{"compound": "CaZr2Pt2", "space_group": "I4/mmm, #139", "method": "rev-vdW-DF2", "density of states within about 0.2 eV of the Fermi level [states/eV per atom]": 0.538}
{"compound": "TiMo2", "space_group": "Cmcm", "method": "PBEsol", "density of states within about 0.2 eV of the Fermi level [states/eV per atom]": 0.825, "shear modulus (Hill average) [GPa]": 73.31, "Young's modulus (Hill average) [GPa]": 197.2, "Poisson's ratio (Hill average)": 0.345, "longitudinal speed of sound in a polycrystal [km/s]": 5.978, "transverse speed of sound in a polycrystal [km/s]": 2.908}
{"compound": "TiVGe", "space_group": "P-62m, #189", "method": "WC", "density of states within about 0.2 eV of the Fermi level [states/eV per atom]": 0.963, "spin polarisation near the Fermi level [%]": 45.92, "largest spin moment on one atom [μB]": 0.866}
{"compound": "Ni3Zn3Ga", "space_group": "R-3m", "method": "vdW-DF-C09", "remark": "doubtful", "density of states within about 0.2 eV of the Fermi level [states/eV per atom]": 0.332}
{"compound": "Sc3S4", "space_group": "I4/mmm, #139", "system": "+1.6% biaxial strain in the (100) plane, other dimensions held", "method": "PBEsol", "density of states within about 0.2 eV of the Fermi level [states/eV per atom]": 0.274, "energy relative to the unstrained cell [meV/atom]": 6.924, "mean in-plane stress, positive in tension [GPa]": 3.467}
{"compound": "ScSi2", "space_group": "Cmcm, #63", "method": "MS0", "density of states within about 0.2 eV of the Fermi level [states/eV per atom]": 0.354}
{"compound": "GeSb2Se2Te2", "space_group": "R-3m, #166", "system": "-1% biaxial strain in the (10-10) plane", "method": "PBEsol", "density of states within about 0.2 eV of the Fermi level [states/eV per atom]": 0.130, "energy relative to the unstrained cell [meV/atom]": 1.614, "mean in-plane stress, positive in tension [GPa]": -0.952}
{"compound": "LaZnSi", "space_group": "P-6m2, #187", "system": "+3% biaxial strain in the (0001) plane", "method": "HSE06", "density of states within about 0.2 eV of the Fermi level [states/eV per atom]": 0.510, "mean Fermi velocity [10⁵ m/s]": 4.634, "energy relative to the unstrained cell [meV/atom]": 23.60, "mean in-plane stress, positive in tension [GPa]": 5.321}
{"compound": "InSeH", "space_group": "P-1, #2", "method": "HSE06", "density of states within about 0.2 eV of the Fermi level [states/eV per atom]": 0.186}
{"compound": "Pt2Si", "space_group": "I4/mmm, #139", "system": "+2% uniaxial strain along [001]", "method": "r2SCAN+SOC", "density of states within about 0.2 eV of the Fermi level [states/eV per atom]": 0.239, "mean Fermi velocity [10⁵ m/s]": 10.57, "energy relative to the unstrained cell [meV/atom]": 3.596, "uniaxial stress, positive in tension [GPa]": 3.664}
{"compound": "La2PtCu", "space_group": "Amm2, #38", "system": "-3.6% biaxial strain in the (100) plane, other dimensions held", "method": "LAK", "density of states within about 0.2 eV of the Fermi level [states/eV per atom]": 0.859, "mean Fermi velocity [10⁵ m/s]": 3.960}
{"compound": "VMo", "space_group": "Fd-3m, #227", "method": "r2SCAN-L", "density of states within about 0.2 eV of the Fermi level [states/eV per atom]": 0.900, "mean Fermi velocity [10⁵ m/s]": 5.014}
{"compound": "Nb7Au", "space_group": "P4/mmm, #123", "system": "at 16 GPa", "method": "PBEsol", "density of states within about 0.2 eV of the Fermi level [states/eV per atom]": 0.825}
{"compound": "ordered Sn0.25Si0.25Ge0.5", "space_group": "P3m1, #156", "system": "at 3 GPa", "method": "r2SCAN", "density of states within about 0.2 eV of the Fermi level [states/eV per atom]": 0.058}
{"compound": "ordered HfIn0.5Ga0.5", "space_group": "Amm2, #38", "method": "LDA", "density of states within about 0.2 eV of the Fermi level [states/eV per atom]": 0.577, "mean Fermi velocity [10⁵ m/s]": 5.369}
{"compound": "V5Pd", "space_group": "Cmmm", "system": "-1.5% uniaxial strain along [001]", "method": "WC", "density of states within about 0.2 eV of the Fermi level [states/eV per atom]": 0.898}
{"compound": "Nb", "space_group": "Cccm", "method": "HISS", "density of states within about 0.2 eV of the Fermi level [states/eV per atom]": 0.710}
{"compound": "Ta5Ru3", "space_group": "Cmmm, #65", "method": "SCAN+rVV10", "density of states within about 0.2 eV of the Fermi level [states/eV per atom]": 0.553}
{"compound": "YNiHgGe2", "space_group": "I-4m2, #119", "method": "PBEsol", "density of states within about 0.2 eV of the Fermi level [states/eV per atom]": 0.255}
{"compound": "α-VIr", "space_group": "Cmmm", "method": "HSEsol", "density of states within about 0.2 eV of the Fermi level [states/eV per atom]": 0.153, "mean Fermi velocity [10⁵ m/s]": 5.399}
{"compound": "YPt2Zn3", "space_group": "Imm2, #44", "method": "PBEsol", "density of states within about 0.2 eV of the Fermi level [states/eV per atom]": 0.367, "shear modulus (Hill average) [GPa]": 53.61, "Young's modulus (Hill average) [GPa]": 142.8, "Drude plasma energy (mean over directions) [eV]": 3.937, "resistivity times mean free path, ρλ (mean over directions) [10⁻¹⁶ Ω m²]": 17.79, "Poisson's ratio (Hill average)": 0.332}
{"compound": "Ti5Ir", "space_group": "P4/mmm, #123", "method": "AM05", "density of states within about 0.2 eV of the Fermi level [states/eV per atom]": 1.244}
{"compound": "Ti6GaO", "space_group": "R-3, #148", "method": "LDA", "density of states within about 0.2 eV of the Fermi level [states/eV per atom]": 0.942}
{"compound": "Y2RhGa3", "space_group": "Cm, #8", "method": "LDA", "density of states within about 0.2 eV of the Fermi level [states/eV per atom]": 0.591}
{"compound": "Mg2PtZn3", "space_group": "R-3m, #166", "method": "r2SCAN", "density of states within about 0.2 eV of the Fermi level [states/eV per atom]": 0.250}
{"compound": "Pd5In", "space_group": "P4/mmm, #123", "method": "PBEsol", "density of states within about 0.2 eV of the Fermi level [states/eV per atom]": 0.933, "Drude plasma energy (mean over directions) [eV]": 5.174, "Drude plasma energy (in the basal plane) [eV]": 5.073, "Drude plasma energy (along c) [eV]": 5.370, "resistivity times mean free path, ρλ (mean over directions) [10⁻¹⁶ Ω m²]": 8.791, "resistivity times mean free path, ρλ (in the basal plane) [10⁻¹⁶ Ω m²]": 8.345}
{"compound": "YTiPt", "space_group": "P4/nmm, #129", "method": "r2SCAN", "density of states within about 0.2 eV of the Fermi level [states/eV per atom]": 1.020, "Drude plasma energy (mean over directions) [eV]": 3.365, "Drude plasma energy (in the basal plane) [eV]": 3.559, "Drude plasma energy (along c) [eV]": 2.941, "resistivity times mean free path, ρλ (mean over directions) [10⁻¹⁶ Ω m²]": 13.48, "resistivity times mean free path, ρλ (in the basal plane) [10⁻¹⁶ Ω m²]": 12.83}
{"compound": "ZnRh3", "space_group": "I4/mmm, #139", "method": "HISS", "density of states within about 0.2 eV of the Fermi level [states/eV per atom]": 0.465, "mean Fermi velocity [10⁵ m/s]": 4.459}
{"compound": "RuPtO4", "space_group": "Cmmm, #65", "system": "-1.2% biaxial strain in the (001) plane", "method": "MS1", "density of states within about 0.2 eV of the Fermi level [states/eV per atom]": 0.562, "energy relative to the unstrained cell [meV/atom]": 4.728, "mean in-plane stress, positive in tension [GPa]": -5.372}
{"compound": "TiNbSn2As2", "space_group": "P4mm, #99", "method": "LDA", "density of states within about 0.2 eV of the Fermi level [states/eV per atom]": 0.328}
{"compound": "NiAu2Zn", "space_group": "P4/mmm", "method": "r2SCAN", "density of states within about 0.2 eV of the Fermi level [states/eV per atom]": 0.291, "mean Fermi velocity [10⁵ m/s]": 5.442, "Drude plasma energy (mean over directions) [eV]": 4.824, "Drude plasma energy (in the basal plane) [eV]": 5.295, "Drude plasma energy (along c) [eV]": 3.706, "resistivity times mean free path, ρλ (mean over directions) [10⁻¹⁶ Ω m²]": 16.00}
{"compound": "TiTaPtAl3", "space_group": "Amm2, #38", "method": "r2SCAN", "density of states within about 0.2 eV of the Fermi level [states/eV per atom]": 0.418, "Drude plasma energy (mean over directions) [eV]": 4.010, "resistivity times mean free path, ρλ (mean over directions) [10⁻¹⁶ Ω m²]": 16.45}